DFT results

amorphous In-Ga-Zn-O (In:Ga:Zn = 2:1:2), H atom (neighbours In at 1.92 Å (which has 5 O), In at 1.92 Å (4 O); nearest O at 2.52 and 2.71 Å) at an O vacancy holding one H (charge -1; as H on metal; the missing O was bonded to 3 In and 1 Ga; nearest metals Ga at 1.8 Å, In at 2.2 Å, In at 2.4 Å, In at 2.5 Å and Ga at 3.4 Å) by HSE06 on r2SCAN geometries (remark: such values missed their lab check, which had only other elements; a learned potential made the glass; it may ionize in a larger cell; metals trap two of the electrons, and in HSE06 such forms are almost never as stable as charge +1; the sign means little, as η is near 1) -> ²H C_Q -0.035 MHz, quadrupolar asymmetry parameter η<sub>Q</sub> 0.94
amorphous In-Ga-Zn oxide (In:Ga:Zn = 1:1:4), H atom (neighbours Ga at 1.65 Å (which has 3 O), Zn at 1.81 Å (3 O); nearest O at 2.81 and 2.81 Å) at an O vacancy holding one H (charge +1; as H on metal; the missing O was bonded to 1 Ga and 2 Zn; nearest metals Ga at 1.8 Å, Zn at 2.1 Å, Zn at 2.8 Å, Zn at 3.2 Å and Zn at 3.3 Å) by LAK on r2SCAN geometries (remark: such values missed their lab check, which had only other elements; a learned potential made the glass) -> ²H C_Q 0.067 MHz, quadrupolar asymmetry parameter η<sub>Q</sub> 0.29
amorphous indium gallium oxide with an atomic In:Ga ratio of 1:2, H atom (neighbours Ga at 1.74 Å (which has 4 O), In at 1.95 Å (5 O), In at 2.45 Å (5 O); nearest O at 2.33 and 2.41 Å) at interstitial H (charge -1; as H on metal; nearest metals Ga at 1.7 Å, In at 1.9 Å, In at 2.4 Å, Ga at 2.9 Å and Ga at 3.4 Å) by DFT-r2SCAN (remark: such values missed their lab check, which had only other elements; a learned potential made the glass; usually not the lowest form at this charge) -> ²H C_Q -0.039 MHz, quadrupolar asymmetry parameter η<sub>Q</sub> 0.55
amorphous In-Ga oxide (In:Ga = 3:1), H atom (neighbours In at 1.87 Å (which has 4 O), In at 2.18 Å (5 O), In at 2.19 Å (5 O); nearest O at 2.37 and 2.47 Å) at an O vacancy with one H 2.3 Å away (charge -1; as H on metal; the missing O was bonded to 3 In; the metals nearest to the vacant site are In at 1.3 Å, In at 2.0 Å, In at 2.5 Å, In at 3.7 Å and In at 3.8 Å) by DFT-r2SCAN (remark: such values missed their lab check, which had only other elements; a learned potential made the glass; the structure isn't a minimum in HSE06; it may ionize in a larger cell; metals trap two of the electrons, and in HSE06 such forms are almost never as stable as charge +1) -> ²H C_Q 0.030 MHz, quadrupolar asymmetry parameter η<sub>Q</sub> 0.49
amorphous indium zinc oxide with an atomic In:Zn ratio of 5:1, H atom (neighbours In at 1.77 Å (which has 5 O), Zn at 1.85 Å (4 O); nearest O at 2.27 and 2.48 Å) at interstitial H (charge -1; as H on metal; nearest metals In at 1.8 Å, Zn at 1.9 Å, In at 2.8 Å, Zn at 2.9 Å and In at 2.9 Å) by DFT-r2SCAN (remark: such values missed their lab check, which had only other elements; a learned potential made the glass; usually not the lowest form at this charge) -> ²H C_Q 0.073 MHz, quadrupolar asymmetry parameter η<sub>Q</sub> 0.04
amorphous indium zinc oxide with an atomic In:Zn ratio of 1:1, H atom (neighbours In at 1.82 Å (which has 5 O), In at 2.08 Å (5 O), In at 2.25 Å (5 O); nearest O at 2.29 and 2.46 Å) at an O vacancy with one H 3.4 Å away (charge -1; as H on metal; the missing O was bonded to 3 In and 1 Zn; the metals nearest to the vacant site are Zn at 1.6 Å, In at 1.9 Å, In at 1.9 Å, In at 2.8 Å and In at 3.4 Å) by HSE06 on r2SCAN geometries (remark: such values missed their lab check, which had only other elements; a learned potential made the glass; it may ionize in a larger cell; metals trap two of the electrons, and in HSE06 such forms are almost never as stable as charge +1) -> ²H C_Q 0.047 MHz, quadrupolar asymmetry parameter η<sub>Q</sub> 0.69
amorphous In-Ga-Zn-O (In:Ga:Zn = 2:3:1), H atom (neighbours In at 1.77 Å (which has 3 O), Ga at 1.85 Å (4 O); nearest O at 2.44 and 2.46 Å; H at 2.19 Å) at an O vacancy holding two H (charge 0; as two H on metals; the missing O was bonded to 1 In and 2 Ga; nearest metals In at 1.9 Å, Ga at 2.0 Å, Ga at 2.5 Å, Ga at 3.2 Å and Ga at 3.6 Å) by LAK on r2SCAN geometries (remark: such values missed their lab check, which had only other elements; a learned potential made the glass; includes a lasting rearrangement of the glass) -> ²H C_Q 0.075 MHz, quadrupolar asymmetry parameter η<sub>Q</sub> 0.12
amorphous In-Ga-Zn-O (In:Ga:Zn = 3:1:1), H atom (of a hydroxyl; nearest O at 0.986 and 1.82 Å; its O has In at 2.17 Å (which has 6 O), In at 2.23 Å (5 O)) at interstitial H (charge -1; as a hydroxyl; nearest metals In at 2.7 Å, In at 2.7 Å, In at 2.7 Å, In at 2.8 Å and Ga at 3.1 Å) by LAK on r2SCAN geometries (remark: such values missed their lab check, which had only other elements; a learned potential made the glass; metals trap two of the electrons, and in HSE06 such forms are almost never as stable as charge +1; includes a lasting rearrangement of the glass) -> ²H C_Q 0.227 MHz, quadrupolar asymmetry parameter η<sub>Q</sub> 0.09
amorphous In-Ga-Zn-O (In:Ga:Zn = 1:2:1), H atom (neighbours Zn at 1.80 Å (which has 3 O), In at 1.80 Å (4 O); nearest O at 2.58 and 2.69 Å; H at 2.05 Å) at an O vacancy holding two H (charge 0; as two H on metals; the missing O was bonded to 1 In, 1 Ga and 1 Zn; nearest metals Zn at 1.8 Å, Ga at 2.1 Å, In at 2.6 Å, Ga at 3.1 Å and Ga at 3.2 Å) by LAK on r2SCAN geometries (remark: such values missed their lab check, which had only other elements; a learned potential made the glass) -> ²H C_Q 0.072 MHz, quadrupolar asymmetry parameter η<sub>Q</sub> 0.18
amorphous Ga-Zn oxide (Ga:Zn = 5:1), H atom (of a hydroxyl; nearest O at 0.990 and 2.52 Å; its O has Ga at 1.88 Å (which has 5 O), Ga at 2.09 Å (5 O)) at interstitial H (charge -1; as a hydroxyl; nearest metals Zn at 2.3 Å, Ga at 2.3 Å, Ga at 2.4 Å, Ga at 2.7 Å and Ga at 3.0 Å) by DFT-r2SCAN (remark: such values missed their lab check, which had only other elements; a learned potential made the glass; metals trap two of the electrons; includes a lasting rearrangement of the glass) -> ²H C_Q 0.227 MHz, quadrupolar asymmetry parameter η<sub>Q</sub> 0.07
amorphous gallium zinc oxide with an atomic Ga:Zn ratio of 2:1, H atom (neighbours Ga at 1.56 Å (which has 3 O), Ga at 2.05 Å (3 O); nearest O at 2.45 and 2.63 Å) at an O vacancy holding one H (charge -1; as H on metal; the missing O was bonded to 3 Ga; nearest metals Ga at 1.5 Å, Ga at 1.7 Å, Ga at 2.1 Å, Zn at 3.6 Å and Ga at 3.6 Å) by HSE06 on r2SCAN geometries (remark: such values missed their lab check, which had only other elements; a learned potential made the glass; metals trap two of the electrons) -> ²H C_Q 0.084 MHz, quadrupolar asymmetry parameter η<sub>Q</sub> 0.14
amorphous gallium zinc oxide with an atomic Ga:Zn ratio of 1:2, H atom (neighbours Zn at 1.70 Å (which has 3 O), Zn at 1.73 Å (2 O); nearest O at 2.75 and 2.79 Å) at an O vacancy holding two H (charge 0; as two H on metals; the missing O was bonded to 4 Zn; nearest metals Zn at 1.6 Å, Zn at 1.8 Å, Zn at 2.3 Å, Zn at 2.6 Å and Zn at 3.4 Å) by LAK on r2SCAN geometries (remark: such values missed their lab check, which had only other elements; a learned potential made the glass) -> ²H C_Q 0.056 MHz, quadrupolar asymmetry parameter η<sub>Q</sub> 0.42
amorphous In-Zn oxide (In:Zn = 1:3), H atom (of a hydroxyl; nearest O at 0.982 and 1.98 Å; its O has Zn at 2.07 Å (which has 5 O), Zn at 2.17 Å (4 O), In at 2.21 Å (5 O)) at interstitial H (charge -1; as a hydroxyl; nearest metals In at 2.4 Å, In at 2.5 Å, Zn at 2.6 Å, Zn at 2.8 Å and In at 3.0 Å) by DFT-r2SCAN (remark: such values missed their lab check, which had only other elements; a learned potential made the glass; it may ionize in a larger cell; metals trap two of the electrons, and in HSE06 such forms are almost never as stable as charge +1) -> ²H C_Q 0.245 MHz, quadrupolar asymmetry parameter η<sub>Q</sub> 0.11
amorphous indium gallium oxide with an atomic In:Ga ratio of 1:1, H atom (neighbours In at 1.90 Å (which has 4 O), In at 1.94 Å (4 O); nearest O at 2.52 and 2.60 Å) at an O vacancy holding two H (charge 0; as two H on metals; the missing O was bonded to 3 In and 1 Ga; nearest metals In at 1.9 Å, In at 2.1 Å, Ga at 2.4 Å, In at 2.5 Å and In at 3.9 Å) by LAK on r2SCAN geometries (remark: such values missed their lab check, which had only other elements; a learned potential made the glass) -> ²H C_Q 0.049 MHz, quadrupolar asymmetry parameter η<sub>Q</sub> 0.24
amorphous In-Ga-Zn oxide (In:Ga:Zn = 5:1:3), H atom (of a hydroxyl; nearest O at 1.007 and 1.63 Å; its O has Zn at 2.02 Å (which has 5 O), In at 2.17 Å (5 O), In at 2.54 Å (6 O)) at interstitial H (charge -1; as a hydroxyl; nearest metals Zn at 2.3 Å, In at 2.6 Å, Ga at 2.8 Å, In at 2.9 Å and Zn at 3.0 Å) by HSE06 on r2SCAN geometries (remark: such values missed their lab check, which had only other elements; a learned potential made the glass; it may ionize in a larger cell; metals trap two of the electrons, and in HSE06 such forms are almost never as stable as charge +1) -> ²H C_Q 0.179 MHz, quadrupolar asymmetry parameter η<sub>Q</sub> 0.05
amorphous In-Ga-Zn-O (In:Ga:Zn = 4:1:1), H atom (of a hydroxyl; nearest O at 0.987 and 2.39 Å; its O has In at 2.23 Å (which has 5 O), In at 2.24 Å (6 O), In at 2.27 Å (6 O); H at 1.62 Å) at two interstitial H from a split H2 (charge 0; as one H on metal and a hydroxyl; the metals nearest to either H are In at 1.8 Å, In at 2.6 Å, In at 2.6 Å, In at 2.6 Å and In at 2.7 Å) by LAK on r2SCAN geometries (remark: such values missed their lab check, which had only other elements; a learned potential made the glass) -> ²H C_Q 0.237 MHz, quadrupolar asymmetry parameter η<sub>Q</sub> 0.05
amorphous In-Zn oxide (In:Zn = 2:1), H atom (of a hydroxyl; nearest O at 0.995 and 1.68 Å; its O has In at 2.28 Å (which has 6 O), In at 2.36 Å (6 O), In at 2.53 Å (4 O)) at interstitial H (charge -1; as a hydroxyl; nearest metals In at 2.4 Å, In at 2.7 Å, In at 2.7 Å, In at 2.8 Å and Zn at 2.8 Å) by HSE06 on r2SCAN geometries (remark: such values missed their lab check, which had only other elements; a learned potential made the glass; the structure isn't a minimum in HSE06; it may ionize in a larger cell; metals trap two of the electrons, and in HSE06 such forms are almost never as stable as charge +1) -> ²H C_Q 0.205 MHz, quadrupolar asymmetry parameter η<sub>Q</sub> 0.07
amorphous In-Ga-Zn-O (In:Ga:Zn = 3:2:1), H atom (neighbours In at 1.71 Å (which has 4 O); nearest O at 2.51 and 2.81 Å) at an O vacancy with one H 2.8 Å away (charge -1; as H on metal; the missing O was bonded to 4 In; the metals nearest to the vacant site are In at 1.7 Å, In at 2.0 Å, In at 2.2 Å, In at 2.4 Å and Ga at 3.4 Å) by HSE06 on r2SCAN geometries (remark: such values missed their lab check, which had only other elements; a learned potential made the glass; it may ionize in a larger cell; metals trap two of the electrons, and in HSE06 such forms are almost never as stable as charge +1) -> ²H C_Q 0.063 MHz, quadrupolar asymmetry parameter η<sub>Q</sub> 0.04
amorphous Ga-Zn oxide (Ga:Zn = 1:1), H atom (neighbours Zn at 1.73 Å (which has 3 O), Zn at 1.78 Å (4 O), Ga at 2.09 Å (4 O); nearest O at 2.53 and 2.53 Å) at an O vacancy holding one H (charge +1; as H on metal; the missing O was bonded to 1 Ga and 3 Zn; nearest metals Zn at 1.7 Å, Zn at 2.0 Å, Ga at 2.1 Å, Zn at 2.9 Å and Ga at 3.4 Å) by HSE06 on r2SCAN geometries (remark: such values missed their lab check, which had only other elements; a learned potential made the glass) -> ²H C_Q 0.049 MHz, quadrupolar asymmetry parameter η<sub>Q</sub> 0.79
amorphous In-Ga-Zn-O (In:Ga:Zn = 5:1:6), H atom (neighbours In at 1.79 Å (which has 4 O); nearest O at 2.47 and 2.52 Å) at an O vacancy with one H 2.7 Å away (charge -1; as H on metal; the missing O was bonded to 2 In and 2 Zn; the metals nearest to the vacant site are In at 1.7 Å, Zn at 1.9 Å, In at 2.0 Å, Zn at 2.7 Å and Ga at 3.6 Å) by DFT-r2SCAN (remark: such values missed their lab check, which had only other elements; a learned potential made the glass; it may ionize in a larger cell; metals trap two of the electrons, and in HSE06 such forms are almost never as stable as charge +1) -> ²H C_Q 0.043 MHz, quadrupolar asymmetry parameter η<sub>Q</sub> 0.15
amorphous In-Ga-Zn oxide (In:Ga:Zn = 1:4:1), H atom (of a hydroxyl; nearest O at 1.041 and 1.43 Å; its O has Zn at 2.09 Å (which has 4 O), In at 2.13 Å (5 O), Zn at 2.22 Å (5 O)) at interstitial H (charge -1; as a hydroxyl; nearest metals Zn at 2.4 Å, Ga at 2.5 Å, In at 2.6 Å, Zn at 2.7 Å and Zn at 2.7 Å) by LAK on r2SCAN geometries (remark: such values missed their lab check, which had only other elements; a learned potential made the glass; it may ionize in a larger cell; metals trap two of the electrons, and in HSE06 such forms are almost never as stable as charge +1) -> ²H C_Q 0.111 MHz, quadrupolar asymmetry parameter η<sub>Q</sub> 0.10
InGaZnO<sub>4</sub> quenched into the amorphous state at 270 K ps⁻¹, H atom (of a hydroxyl; nearest O at 0.974 and 2.05 Å; its O has In at 2.15 Å (which has 5 O), Zn at 2.30 Å (5 O), In at 2.42 Å (5 O)) at interstitial H (charge +1; as a hydroxyl; nearest metals Zn at 2.6 Å, In at 2.6 Å, In at 2.7 Å, Zn at 2.9 Å and Ga at 3.2 Å) by HSE06 on r2SCAN geometries (remark: such values missed their lab check, which had only other elements; a learned potential made the glass; includes a lasting rearrangement of the glass) -> ²H C_Q 0.275 MHz, quadrupolar asymmetry parameter η<sub>Q</sub> 0.06
amorphous In<sub>2</sub>O<sub>3</sub> (a-In<sub>2</sub>O<sub>3</sub>), H atom (of a hydroxyl; nearest O at 0.989 and 1.73 Å; its O has In at 2.15 Å (which has 5 O), In at 2.17 Å (5 O), In at 2.52 Å (6 O)) at an O vacancy holding two H (charge +2; as one H on metal and a hydroxyl; the missing O was bonded to 4 In; nearest metals In at 2.0 Å, In at 2.3 Å, In at 2.4 Å, In at 2.9 Å and In at 4.0 Å) by LAK on r2SCAN geometries (remark: such values missed their lab check, which had only other elements; a learned potential made the glass) -> ²H C_Q 0.219 MHz, quadrupolar asymmetry parameter η<sub>Q</sub> 0.09
amorphous In-Ga-Zn-O (In:Ga:Zn = 10:1:1), H atom (neighbours In at 1.76 Å (which has 4 O); nearest O at 2.79 and 2.87 Å) at interstitial H (charge -1; as H on metal; nearest metals In at 1.8 Å, In at 2.8 Å, Zn at 2.9 Å, Ga at 3.2 Å and In at 3.2 Å) by HSE06 on r2SCAN geometries (remark: such values missed their lab check, which had only other elements; a learned potential made the glass; usually not the lowest form at this charge; includes a lasting rearrangement of the glass) -> ²H C_Q 0.053 MHz, quadrupolar asymmetry parameter η<sub>Q</sub> 0.05
amorphous Ga2O3, H atom (of a hydroxyl; nearest O at 0.967 and 2.06 Å; its O has Ga at 1.87 Å (which has 4 O), Ga at 1.98 Å (5 O)) at interstitial H (charge +1; as a hydroxyl; nearest metals Ga at 2.4 Å, Ga at 2.4 Å, Ga at 2.8 Å, Ga at 3.0 Å and Ga at 3.3 Å) by LAK on r2SCAN geometries (remark: such values missed their lab check, which had only other elements; a learned potential made the glass) -> ²H C_Q 0.290 MHz, quadrupolar asymmetry parameter η<sub>Q</sub> 0.08
amorphous In-Zn oxide (In:Zn = 1:2), H atom (of a hydroxyl; nearest O at 0.986 and 1.68 Å; its O has Zn at 1.93 Å (which has 4 O), In at 2.27 Å (7 O), Zn at 2.36 Å (5 O)) at interstitial H (charge -1; as a hydroxyl; nearest metals Zn at 2.2 Å, Zn at 2.4 Å, Zn at 2.5 Å, In at 2.7 Å and In at 2.7 Å) by DFT-r2SCAN (remark: such values missed their lab check, which had only other elements; a learned potential made the glass; metals trap two of the electrons, and in HSE06 such forms are almost never as stable as charge +1; includes a lasting rearrangement of the glass) -> ²H C_Q 0.221 MHz, quadrupolar asymmetry parameter η<sub>Q</sub> 0.03
amorphous indium zinc oxide with an atomic In:Zn ratio of 1:5, H atom (neighbours Zn at 1.67 Å (which has 3 O), Zn at 1.73 Å (2 O), Zn at 1.93 Å (3 O); nearest O at 2.52 and 2.67 Å) at interstitial H (charge -1; as H on metal; nearest metals Zn at 1.7 Å, Zn at 1.7 Å, Zn at 1.9 Å, Zn at 3.1 Å and Zn at 3.2 Å) by LAK on r2SCAN geometries (remark: such values missed their lab check, which had only other elements; a learned potential made the glass; usually not the lowest form at this charge) -> ²H C_Q -0.050 MHz, quadrupolar asymmetry parameter η<sub>Q</sub> 0.39
amorphous gallium zinc oxide with an atomic Ga:Zn ratio of 1:5, H atom (neighbours Zn at 1.62 Å (which has 3 O), Zn at 1.68 Å (3 O); nearest O at 2.57 and 2.81 Å) at an O vacancy holding one H (charge +1; as H on metal; the missing O was bonded to 1 Ga and 2 Zn; nearest metals Zn at 1.7 Å, Zn at 1.8 Å, Ga at 2.9 Å, Zn at 3.0 Å and Zn at 3.5 Å) by HSE06 on r2SCAN geometries (remark: such values missed their lab check, which had only other elements; a learned potential made the glass) -> ²H C_Q 0.094 MHz, quadrupolar asymmetry parameter η<sub>Q</sub> 0.09
amorphous In-Ga oxide (In:Ga = 1:5), H atom (of a hydroxyl; nearest O at 1.013 and 1.61 Å; its O has Ga at 1.88 Å (which has 3 O), Ga at 1.90 Å (4 O)) at an O vacancy holding two H (charge +2; as one H on metal and a hydroxyl; the missing O was bonded to 1 In and 2 Ga; nearest metals Ga at 1.8 Å, Ga at 1.9 Å, In at 2.5 Å, Ga at 3.2 Å and Ga at 3.6 Å) by HSE06 on r2SCAN geometries (remark: such values missed their lab check, which had only other elements; a learned potential made the glass) -> ²H C_Q 0.166 MHz, quadrupolar asymmetry parameter η<sub>Q</sub> 0.16
amorphous indium gallium oxide with an atomic In:Ga ratio of 2:1, H atom (neighbours In at 1.81 Å (which has 4 O), In at 2.04 Å (5 O); nearest O at 2.36 and 2.86 Å; H at 2.17 Å) at an O vacancy holding two H (charge 0; as two H on metals; the missing O was bonded to 2 In and 2 Ga; nearest metals In at 1.9 Å, Ga at 2.1 Å, In at 2.1 Å, Ga at 2.9 Å and Ga at 3.4 Å) by HSE06 on r2SCAN geometries (remark: such values missed their lab check, which had only other elements; a learned potential made the glass; includes a lasting rearrangement of the glass) -> ²H C_Q 0.064 MHz, quadrupolar asymmetry parameter η<sub>Q</sub> 0.10
amorphous In-Ga-Zn-O (In:Ga:Zn = 1:3:6), H atom (of a hydroxyl; nearest O at 0.984 and 1.66 Å; its O has Zn at 1.96 Å (which has 3 O), In at 2.12 Å (6 O)) at interstitial H (charge -1; as a hydroxyl; nearest metals Zn at 2.3 Å, Zn at 2.3 Å, Zn at 2.6 Å, Zn at 2.7 Å and In at 2.8 Å) by HSE06 on r2SCAN geometries (remark: such values missed their lab check, which had only other elements; a learned potential made the glass; metals trap two of the electrons, and in HSE06 such forms are almost never as stable as charge +1) -> ²H C_Q 0.225 MHz, quadrupolar asymmetry parameter η<sub>Q</sub> 0.05
amorphous In-Ga-Zn-O (In:Ga:Zn = 2:1:3), H atom (of a hydroxyl; nearest O at 0.977 and 1.97 Å; its O has Zn at 2.01 Å (which has 4 O), In at 2.24 Å (4 O)) at interstitial H (charge -1; as a hydroxyl; nearest metals Zn at 2.5 Å, In at 2.7 Å, Zn at 2.7 Å, Zn at 2.8 Å and In at 3.1 Å) by LAK on r2SCAN geometries (remark: such values missed their lab check, which had only other elements; a learned potential made the glass; metals trap two of the electrons, and in HSE06 such forms are almost never as stable as charge +1; includes a lasting rearrangement of the glass) -> ²H C_Q 0.260 MHz, quadrupolar asymmetry parameter η<sub>Q</sub> 0.02